According to PET-OMAD-S (machine-learned potential), Zr3Te2Se (R32, rhombohedral) has a polycrystalline shear wave velocity of 2.939 km/s and a Debye temperature (elastic) of 345.6 K.

At the DFT (PBEsol) level, CoPtB2 (C2/m, monoclinic) shows a polycrystalline shear wave velocity of 2.301 km/s and a Debye temperature (elastic) of 370.8 K.

According to MACE-MPA-0 (machine-learned potential), Sr8BiSb2AsBr4 (Pm, monoclinic) has a polycrystalline shear wave velocity of 1.619 km/s and a Debye temperature (elastic) of 160.3 K.

At the MACE-MPA-0 (machine-learned potential) level, Pu4Se3S (Pm-3m) shows a polycrystalline shear wave velocity of 1.976 km/s and a Debye temperature (elastic) of 224.6 K.

According to DFT (r2SCAN), Be2SnSiSb2As2 (P1) has a polycrystalline shear wave velocity of 3.008 km/s and a Debye temperature (elastic) of 346.6 K.

At the PET-OMat-S (machine-learned potential) level, Zr6Al2GaN3 (C2/m) shows a polycrystalline shear wave velocity of 3.217 km/s and a Debye temperature (elastic) of 419.5 K.

According to PET-OMat-S (machine-learned potential), Zr6IrTeSe (P-62c, hexagonal) has a polycrystalline shear wave velocity of 2.351 km/s and a Debye temperature (elastic) of 283.7 K.

According to PET-OMAD-S (machine-learned potential), Sc2LiAlGa (Pmc21, orthorhombic) has a polycrystalline shear wave velocity of 3.149 km/s and a Debye temperature (elastic) of 388.9 K.

According to SevenNet-0 (machine-learned potential), Y3IrCuNiAl3 (P-6) has a polycrystalline shear wave velocity of 1.829 km/s and a Debye temperature (elastic) of 230.3 K.

According to DFT (PBEsol), TiTa2Mo (Immm, orthorhombic) has a polycrystalline shear wave velocity of 2.401 km/s and a Debye temperature (elastic) of 313.6 K.

According to hybrid DFT (HSE06), Lu2S3O (Cm, monoclinic) has a polycrystalline shear wave velocity of 2.300 km/s and a Debye temperature (elastic) of 282.3 K.

According to DFT (PBEsol), SrCaMo2O8 (I-4) has a polycrystalline shear wave velocity of 2.775 km/s and a Debye temperature (elastic) of 387.1 K.

At the PET-OMAD-S (machine-learned potential) level, HfZrTiPtAu2Al3 (Pm, monoclinic) shows a polycrystalline shear wave velocity of 2.348 km/s and a Debye temperature (elastic) of 302.8 K.

According to PET-OMat-S (machine-learned potential), Fe9Al7In5 (P1) has a polycrystalline shear wave velocity of 2.702 km/s and a Debye temperature (elastic) of 361.4 K.

At the SevenNet-l3i5+D3(BJ) (machine-learned potential) level, Sr3Sn2GeF18 (R32, rhombohedral) shows a polycrystalline shear wave velocity of 1.722 km/s and a Debye temperature (elastic) of 225.1 K.

According to DFT (PBEsol), Fe3Ga2 (R-3m) has a polycrystalline shear wave velocity of 1.949 km/s and a Debye temperature (elastic) of 279.6 K.